1. TiTaMo2 (space group P4/mmm), on the lattice of TiTaRu2: PBE mean distance to the closest neighbouring atom 2.701 angstrom, mean bond length between the Mo site and its 14 nearest neighbours 2.887 angstrom
2. YHfC2 (space group R-3m), at the lattice parameters of YNbC2: PBEsol mean distance to the closest neighbouring atom 2.309 angstrom, mean bond length between the Hf site and its 6 nearest neighbours 2.269 angstrom